DFT results

* cubic BN, B monovacancy, charge -1, spin 1, about Cs symmetry, nucleus: B with 4 N at 1.49 to 1.58 Å, 3.06 Å from the atom with the most spin: r2SCAN on HSE06 geometries ¹¹B quadrupolar coupling constant CQ -0.94 MHz, N↑ − N↓ in the atom's Voronoi cell -0.006 electrons
* free pair of neutral chromium and indium atoms, lowest electronic state found, spin-unrestricted: scalar-relativistic r2SCAN (remark: spin-contaminated, so the true ground state's may differ) number of spin-up minus spin-down electrons with the atoms 0.25 Å apart 1, number of spin-up minus spin-down electrons with the atoms 1.3 Å apart 3, number of spin-up minus spin-down electrons with the atoms 1.4 Å apart 3, number of spin-up minus spin-down electrons with the atoms 1.5 Å apart 3, number of spin-up minus spin-down electrons with the atoms 1.6 Å apart 5, number of spin-up minus spin-down electrons with the atoms 1.8 Å apart 5
* non-crystalline In-Ga oxide of metal composition In:Ga = 2:1, In atom (bonded to 6 O; 3.57 Å from the defect) at interstitial H (charge +1; as a hydroxyl; nearest metals Ga at 2.5 Å, Ga at 2.6 Å, Ga at 2.6 Å, In at 2.8 Å and In at 2.9 Å): r²SCAN (remark: not checked against measurements; a learned potential made the glass; without the cell's charged background, about 0.2 eV higher per unit of positive charge; with the core hole its sign may differ) initial-state chemical shift of the In 1s binding energy from its mean in the defect-free film 0.16 eV, In 1s binding energy shift without final-state effects, relative to the same atom in the absence of the defect -0.21 eV
* Ge (Fd-3m), Al on Ge's site at the 30° Shockley partial, Burgers vector 1/6⟨112⟩, line along ⟨110⟩, glide plane (111), core structure: glide set, with its core atoms paired along the line, one defect per 16.1 Å of line: HSE06 on r2SCAN geometries (remark: the same calculation in r2SCAN missed its lab check in Si; an electronic state is unsure) defect–dislocation binding energy at EF = EV + 0.11 eV, positive for attraction 0.24 eV, defect–dislocation binding energy at EF = EV + 0.61 eV, positive for attraction 0.24 eV
* bare Ir(111) surface, Cl atom (bonded to Si, and to Ir of the surface; one of 3 alike) of intact adsorbed SiCl4, coverage 0.98 per nm²: r2SCAN on r2SCAN+rVV10 geometries (remark: at best metastable, as a reacted form is lower) ground-state Bader charge of Cl -0.53 e, Q_Bader of Cl (final state, incl. core-hole charge) -0.03 e, Bader electrons gained by the adsorbate upon core-hole creation (overestimates the charge transfer) 0.73
* SrTiO3 (Pm-3m), cubic perovskite structure, in shear on (001) along [110], other stresses relaxed: r²SCAN (remark: in r2SCAN the structure is unstable, or nearly so, even before it's strained) length of the most stretched Sr–O bond at 0% shear strain 2.762 Å, length of the most stretched Sr–O bond at 1.4% shear strain 2.776 Å, length of the most stretched Sr–O bond at 3.5% shear strain 2.797 Å, length of the most stretched Sr–O bond at 7% shear strain 2.835 Å, length of the most stretched Sr–O bond at 10.5% shear strain 2.874 Å, length of the most stretched Sr–O bond at 14% shear strain 2.916 Å
* gaseous Cu(NEt2), name: (diethylamido)copper: binary-encounter-Bethe (BEB) theory on Hartree-Fock orbitals with an ωB97M-V threshold (remark: not checked against measurements; Hartree-Fock's electronic state may differ from DFT's) total ionization cross section at an incident electron energy of 50 eV 14.8 Å², total ionization cross section at an incident electron energy of 70 eV 16.1 Å², total ionization cross section at an incident electron energy of 100 eV 16.1 Å², total ionization cross section at an incident electron energy of 200 eV 13.7 Å², total ionization cross section at an incident electron energy of 500 eV 8.60 Å², total ionization cross section at an incident electron energy of 1000 eV 5.40 Å²
* amorphous SiO2 with 4.1 OH/nm², reaction [C6H4N3]* + Hf(NMe2)4 → NMe2* + [C6H4N3]Hf(NMe2)3 (Hf(NMe2)4 = tetrakis(dimethylamido)hafnium) at a full inhibitor layer of benzotriazole (bound by benzotriazole + OH* → C6H4N3* + H2O; 2.1 per nm²), 1.45 nm² cell: HSE06-D3(BJ)//r2SCAN+rVV10 (remark: not checked against measurements; one patch of a glass that a learned potential made; the slab has a lower form) reaction energy from the separated reactants to the adsorbed products -1.77 eV, ΔE_rxn (separated reactants → separated products) -0.44 eV